First-principles data

Calculations on FrTl2NbSe3S in Cm with DFT-HSE06 (remark: doubtful: it includes the strain energy of another functional's geometry) yield a mixing energy relative to FrTl2NbS4 and FrTl2NbSe4 in the I-42m structure of -3.421 meV per atom.